Compound & Space group & Theory & a [Å] & b [Å] & c-axis lattice parameter [Å] \\
\hline
ordered Sn$_{0.4}$Ge$_{0.6}$ & Cm, no. 8 & r2SCAN & 7.401 & 4.279 & 17.61 \\